{"formula": "Ni(001)/Pt-terminated PtCoO₂(0001) interface", "xc": "r²SCAN+rVV10", "work of separation W_sep [J/m2]": 5.47, "work of adhesion W_ad (at most 2γ_metal) [J/m2]": 5.47, "equilibrium wetting angle θ_eq [degrees]": 29, "interface spacing [Å]": 2.02}
{"formula": "Cmc21 Ag2GeS3(100) on P21/c ZrO2(11-1)", "xc": "r²SCAN+rVV10", "work of separation W_sep [J/m2]": 0.42, "closest atomic contact across the interface [Å]": 2.37, "interface dipole [eV]": 0.25}
{"formula": "Pmmn Cu3Al(001) on Pm-3m ScPt3(111)", "xc": "r²SCAN+rVV10", "work of separation W_sep [J/m2]": 3.64, "closest atomic contact across the interface [Å]": 2.41, "work function of Cu₃Al minus that of ScPt₃ [eV]": -0.51}
{"formula": "monoclinic Ta₂O₅(100) on an orthorhombic Gd₃GaO₆(110) substrate", "xc": "r²SCAN+rVV10", "work of separation W_sep [J/m2]": 1.14, "closest atomic contact across the interface [Å]": 2.02, "interface dipole [eV]": 1.44}
{"formula": "orthorhombic BaMgF₄(010) on a tetragonal CdGeAs₂(110) substrate", "xc": "r²SCAN+rVV10", "work of separation W_sep [J/m2]": 0.48, "closest atomic contact across the interface [Å]": 2.39, "interface dipole [eV]": -0.69}
{"formula": "tetragonal AlInP₂(112) [zincblende (110)] on an orthorhombic LaScO₃(100) substrate", "xc": "r²SCAN+rVV10", "work of separation W_sep [J/m2]": 1.65, "closest atomic contact across the interface [Å]": 1.78, "interface dipole [eV]": 1.53}
{"formula": "cubic PdCu₃(110) on a tetragonal Ag₂BaGeS₄(110) substrate", "xc": "r²SCAN+rVV10", "remark": "this method failed a lab check: work of separation", "work of separation W_sep [J/m2]": 1.65}
{"formula": "pyrochlore Gd₂Ti₂O₇(110) on a 1:2 ordered perovskite Ba₃MgNb₂O₉(11-20) substrate", "xc": "r²SCAN+rVV10", "work of separation W_sep [J/m2]": 1.42, "closest atomic contact across the interface [Å]": 2.02, "interface dipole [eV]": -0.17}